First-principles data

formula & symmetry & case & theory & remark & p contribution to the site's PAW-sphere spin magnetisation [electrons] \\
\hline
monoclinic zirconium dioxide & P21/c & nitrogen incorporated on the oxygen sublattice complexed with nitrogen incorporated on the oxygen sublattice (NO–NO), charge +2, spin 1, on the O site with 3 Zr at a mean 2.09 Å and the O site with 3 Zr at a mean 2.09 Å, about C1 symmetry, nucleus: N with 1 N at 1.26 Å and 3 Zr at 2.29 to 2.38 Å, part of the defect, 1.26 Å from the atom with the most spin & HSE06 & the ground state is unsure & 0.451 \\
monoclinic hafnia & P21/c & interstitial nitrogen atom complexed with niobium incorporated on the hafnium sublattice (N_i–Nb_Hf), charge -1, spin 1/2, about C1 symmetry, nucleus: N with 1 O at 1.43 Å, 1 Nb at 2.10 Å and 2 Hf at 2.12 to 2.18 Å, part of the defect, 2.1 Å from the atom with the most spin & HSE06 & this charge is never the stable one & -0.002 \\